Computed values

- monoclinic MoHfCN [#6]: LAK (remark: doubtful: it includes the strain energy of another functional's geometry) E_f -0.61 eV/atom
- orthorhombic CoFeB [#46], (001)-plane biaxial strain: +1.5%: LDA (remark: doubtful) electronic density of states near the Fermi level (within about 0.2 eV) 0.797 states/eV per atom
- trigonal ordered Mg0.5Zn0.5O [#156], (0001)-plane biaxial strain: +3%: PBEsol lowest optical phonon frequency at Γ (imaginary shown as negative) 146.5 cm-1, ε∞ (isotropic average) 3.902, static refractive index n(0) averaged over directions 1.976
- MgAl2S4 [Fd-3m]: PBEsol (remark: without LO-TO splitting) ω_max(Γ) 423 cm-1
- 1T-hafnium(IV) sulfide: MACE-MPA-0+D3(BJ) (machine-learned potential) cell volume per atom 21.6 Å^3/atom
- tetragonal ZnBa2N2 [#139], (100)-plane biaxial strain: -3%: PBE0@PBE computed Eg^dir 1.687 eV
- rhombohedral FeBiLaScO6 [#146], (0001)-plane biaxial strain: +2.4%: PBEsol highest spin moment of any atom 3.929 Bohr magnetons, strain energy Es 13.01 meV atom⁻¹, avg. in-plane stress (+ = tension) 6.917 GPa
- monoclinic ordered Ta0.5Nb0.5Mo [#12]: LDA computed energy gap 0.00 eV
- orthorhombic Ti3NbC4 [#47], (001)-plane biaxial strain: +1.2%: r²SCAN+rVV10 computed energy gap 0.00 eV
- tetragonal calcium titanium trioxide perovskite, (001)-plane biaxial strain: -2.4%: SevenNet-l3i5 (machine-learned potential) strain energy Es 11.54 meV atom⁻¹, avg. in-plane stress (+ = tension) -6.484 GPa
- cubic phosphorus(III) oxide [#227]: LDA electron effective mass 2.92 m_e
- orthorhombic Ge2Si [#31], -3% [001] uniaxial strain: LDA maximum first-shell Ge–neighbour separation r_max 2.426 Å, mean ε_trans 0.932 %
- orthorhombic Sn2Cu3Ni3 [#38], (100)-plane biaxial strain: +2.4%: PBE maximum first-shell Ni–neighbour separation r_max 2.933 Å, out-of-plane strain normal to (100) -2.061 %
- orthorhombic HfSnO4 [#65], at the lattice parameters of SnGeO4: PBE avg. NN distance rNN 1.994 Å, average nearest-neighbor distance at the 6-coordinate Hf site 2.018 Å
- β-salt of tartar, +0.5% [010] uniaxial strain: PBE (remark: doubtful) mh* (harmonic average over directions) 4.459 m_e
- AlB2-type hafnium diboride, -1.5% [0001] uniaxial strain: PBE (remark: without LO-TO splitting) ω_max(Γ) 790 cm-1